We ran GGA-PBEsol on the neutral palladium vacancy (14-fold site) in V3Pd4 in P6/mmm (28-atom simulation cell) and found that its density of states within about 0.4 eV of the Fermi level is 0.958 states/eV per atom.

We ran GGA-PBEsol on LaGa3 in C2/m and found that its density of states within about 0.4 eV of the Fermi level is 0.286 states/eV per atom.

When palladium phosphide sulfide (PdPS) in P213 is calculated with GGA-PBEsol, the density of states within about 0.4 eV of the Fermi level is 0.446 states/eV per atom.

When TiWPt2Al4 in Pmm2 is calculated with LAK, the density of states within about 0.4 eV of the Fermi level is 0.465 states/eV per atom.

When Mn3FeAl4 in P4/mmm is calculated with GGA-PBEsol, the density of states within about 0.4 eV of the Fermi level is 0.870 states/eV per atom, the spin polarisation near the Fermi level is -42.33 % and the largest spin moment on one atom is 2.037 μB.

We ran HISS on substitutional vanadium on the niobium site in Zr3Nb2MoN6 in P-6m2 (substituted fraction x = 1/8) and found that its density of states within about 0.4 eV of the Fermi level is 0.312 states/eV per atom.

When In substituting for Pd (site 1 of 3) in Ca2Pd4AgSb3 in P-4m2 (25% In) is calculated with WC, the density of states within about 0.4 eV of the Fermi level is 0.363 states/eV per atom.

We ran HISS on neutral hydrogen in an interstitial position in Zr3AuC in Cmcm (30-atom simulation cell) and found that its density of states within about 0.4 eV of the Fermi level is 0.408 states/eV per atom.

We ran GGA-PBEsol on KNp2Se6 in Immm and found that its density of states within about 0.4 eV of the Fermi level is 1.366 states/eV per atom, its spin polarisation near the Fermi level is 93.05 % and its largest spin moment on one atom is 3.122 μB.

We ran SOGGA on the neutral strontium vacancy in SrPdAg4 in F-43m (24-atom simulation cell) and found that its density of states within about 0.4 eV of the Fermi level is 0.301 states/eV per atom.

When NbCo in P63/mmc is calculated with GGA-PBEsol, the density of states within about 0.4 eV of the Fermi level is 1.196 states/eV per atom.

When V2FeGa in Ama2 is calculated with HSEsol, the density of states within about 0.4 eV of the Fermi level is 0.452 states/eV per atom.

We ran r²SCAN+rVV10 on gamma-Nb4N3 and found that its density of states within about 0.4 eV of the Fermi level is 0.376 states/eV per atom.

We ran r²SCAN+SOC on Nb10LiGa7 in Cm (closely spaced dopants) and found that its density of states within about 0.4 eV of the Fermi level is 0.498 states/eV per atom.

We ran optB88-vdW on SrCaIrRh3 in R3m and found that its density of states within about 0.4 eV of the Fermi level is 1.106 states/eV per atom.

We ran r²SCAN+D3(BJ) on Hf3NbS8 in P-3m1 and found that its density of states within about 0.4 eV of the Fermi level is 0.203 states/eV per atom.

When Hf substituting for Sc in MgScNiCu in F-43m (1 in 8) is calculated with HSE, the density of states within about 0.4 eV of the Fermi level is 0.525 states/eV per atom.

When substitutional silver on the germanium site in Heusler FeCo2Ge (substituted fraction x = 1/8) is calculated with r²SCAN+rVV10, the density of states within about 0.4 eV of the Fermi level is 0.270 states/eV per atom, the spin polarisation near the Fermi level is 27.17 %, the net spin moment of the cell is 45.05 μB and the largest spin moment on one atom is 3.084 μB.

When Ba2PdO2F2 in I4/mmm is calculated with r²SCAN, the density of states within about 0.4 eV of the Fermi level is 0.409 states/eV per atom.

We ran DFT-LDA on Ca2Pt3AlSi4 in C222 and found that its density of states within about 0.4 eV of the Fermi level is 0.359 states/eV per atom.

When MgZr3Ir2NiGa2 in Amm2 is calculated with HISS, the density of states within about 0.4 eV of the Fermi level is 0.397 states/eV per atom.

When Ni5Ge2 in Cccm is calculated with GGA-PBEsol, the density of states within about 0.4 eV of the Fermi level is 0.711 states/eV per atom.

When HfTa2MoC4 in I-4m2 is calculated with r²SCAN+rVV10+SOC, the density of states within about 0.4 eV of the Fermi level is 0.356 states/eV per atom.

When substitutional cobalt on the chromium site in CrAu5 in Cmmm (substituted fraction x = 1/4) is calculated with DFT-LDA, the density of states within about 0.4 eV of the Fermi level is 0.532 states/eV per atom, the spin polarisation near the Fermi level is 30.79 %, the net spin moment of the cell is 2.736 μB and the largest spin moment on one atom is 3.647 μB.

We ran r²SCAN on a neutral silicon-on-selenium antisite (site 2 of 2) in Sc4SiSe3 in I4/mmm (32-atom simulation cell) and found that its density of states within about 0.4 eV of the Fermi level is 0.339 states/eV per atom.

When Au5InSn6 in P-3m1 is calculated with HSE, the density of states within about 0.4 eV of the Fermi level is 0.292 states/eV per atom.

We ran r²SCAN+SOC on substitutional titanium on the aluminum site in MoAl12 in Im-3 (with 8.33% titanium) and found that its density of states within about 0.4 eV of the Fermi level is 0.459 states/eV per atom.

When substitutional cadmium on the magnesium site (site 2 of 3) in SrMg9Y2 in C2/m (substituted fraction x = 1/27) is calculated with HSE, the density of states within about 0.4 eV of the Fermi level is 0.629 states/eV per atom.

When a neutral Co-on-Cu antisite (next to 5 Al, 5 Co and 4 Cu) in Co2Cu2Al3 in I4mm (35-atom cell) is calculated with MGGAC, the density of states within about 0.4 eV of the Fermi level is 0.407 states/eV per atom, the spin polarisation near the Fermi level is -24.25 %, the net spin moment of the cell is 10.25 μB and the largest spin moment on one atom is 1.687 μB.

We ran vdW-DF3-opt2 on A15 tungsten and found that its density of states within about 0.4 eV of the Fermi level is 0.449 states/eV per atom.

We ran GGA-PBEsol on the neutral nitrogen vacancy (next to 3 Mg, 2 Nb and 1 Zr) in Mg4ZrNb3N8 in R-3m (32-atom simulation cell) and found that its density of states within about 0.4 eV of the Fermi level is 0.291 states/eV per atom.

When AuBiAs in P213 is calculated with HSE, the density of states within about 0.4 eV of the Fermi level is 0.378 states/eV per atom.